Calculated properties

ωB97M-V//r2SCAN+rVV10 gives SiH3(NiPr2) precursor or reactant on an unpassivated monoclinic HfO2(001) surface (coverage 0.95 per nm², reacted: split into SiC6H16N (on Hf and O) and H (on Hf), 1 Si-H bond opened) (remark: not checked against measurements; the surface is metastable, as it has a lower form; other products may be lower) a reactive chemisorption energy, gas-phase reference (negative = exothermic) of -2.77 eV.

HSE06-D3//r2SCAN+rVV10 predicts that Ta(NtBu)(NEt2)3 adsorbed on bare rutile TiO2(110) (coverage 0.65 per nm², reacted: split into TaC12H29N3 (on O) and C4H10N (on Ti), 1 Ta-N bond opened) (remark: not checked against measurements; depends on the slab's thickness; other products may be lower) has a reactive chemisorption energy, gas-phase reference (negative = exothermic) of -3.26 eV.

ωB97M-V//r2SCAN+rVV10 gives HBr adsorbed on a bare InAs(110) slab (coverage 0.64 per nm², reacted: split into Br (on In) and H (on As), 1 Br-H bond opened) (remark: the same calculation in r2SCAN+rVV10 missed its lab check; other products may be lower) a reactive chemisorption energy, gas-phase reference (negative = exothermic) of -1.28 eV.

ωB97M-V//r2SCAN+rVV10 predicts that O3 on As-S-dimer-terminated GaAs(100) with (2×2) periodicity (coverage 0.78 per nm², reacted: split into 3 × O (on As and Ga), 2 O-O bonds opened) (remark: not checked against measurements; other products may be lower) has a reactive chemisorption energy, gas-phase reference (negative = exothermic) of -8.22 eV.

r2SCAN+rVV10 gives SiMe3Cl adsorbed on fluorinated bixbyite In2O3(111), with 10.1 F per nm² (coverage 0.56 per nm², reacted: split into SiC3H9 (on F) and Cl (on In), 1 Si-Cl bond opened) (remark: not checked against measurements; one of several forms of this termination; other products may be lower) a reactive chemisorption energy, gas-phase reference (negative = exothermic) of -1.86 eV.

RPBE-D3//r2SCAN+rVV10 predicts that NF3 adsorbed on bare β-Si3N4(0001) (coverage 0.67 per nm², reacted: split into N (on N) and 3 × F (on Si), 3 F-N bonds opened) (remark: not checked against measurements; the surface is metastable, as it has a lower form; other products may be lower) has a reactive chemisorption energy, gas-phase reference (negative = exothermic) of -11.96 eV.

rev-vdW-DF2//r2SCAN+rVV10 predicts that GaMe3 adsorbed on bare monoclinic WO3(001) (coverage 0.92 per nm², reacted: split into GaC2H6 (on O) and CH3 (on O), 1 Ga-C bond opened) (remark: not checked against measurements; electrons probably enter the slab's conduction band, so it's sensitive to the cell and method; other products may be lower) has a reactive chemisorption energy, gas-phase reference (negative = exothermic) of -1.73 eV.

RPBE-D3//r2SCAN+rVV10 predicts that SiHCl3 adsorbed on Ge(100)-(2×1), with one OH and one H on each dimer, and every OH on the same side of the row (coverage 0.78 per nm², reacted: split into SiOHCl3 (with OH from the surface, unbound) and H (on Ge), 1 Si-H bond opened) (remark: not checked against measurements; other products may be lower) has a reactive chemisorption energy, gas-phase reference (negative = exothermic) of -1.37 eV.

rev-vdW-DF2//r2SCAN+rVV10 gives trisilylamine adsorbed on hydroxylated wurtzite ZnO(0001), with 5.6 bridging OH per nm² (coverage 0.92 per nm², reacted: split into Si3NH8 (on O and Zn) and H (on Zn), 2 Si-H bonds opened and 1 Si-H bond formed) (remark: not checked against measurements; the slab has an unscreened polarization field; other products may be lower) a reactive chemisorption energy, gas-phase reference (negative = exothermic) of -2.16 eV.

RPBE-D3//r2SCAN+rVV10 gives CF2 adsorbed on α-cristobalite SiO2(101) with 4.9 Si-H per nm² (coverage 0.61 per nm², reacted: CHF2 (with H from the surface, on Si)) (remark: not checked against measurements; other products may be lower) a reactive chemisorption energy, gas-phase reference (negative = exothermic) of -2.42 eV.

ωB97M-V//r2SCAN+rVV10 gives SF6 on Si0.5Ge0.5(100) whose Si–Ge dimers carry OH on Si and H on Ge, alternating sides along the row (coverage 0.82 per nm², reacted: split into SF4 (unbound) and 2 × F (on Si), 2 S-F bonds opened) (remark: not checked against measurements; one random arrangement of the alloy; other products may be lower) a reactive chemisorption energy, gas-phase reference (negative = exothermic) of -3.58 eV.

HSE06-D3//r2SCAN+rVV10 gives SiH3(NMe2) adsorbed on bare monoclinic ZrO2(001) (coverage 0.93 per nm², reacted: split into SiC2H8N (on O and Zr) and H (on Zr), 1 Si-H bond opened) (remark: not checked against measurements; the surface is metastable, as it has a lower form; other products may be lower) a reactive chemisorption energy, gas-phase reference (negative = exothermic) of -3.01 eV.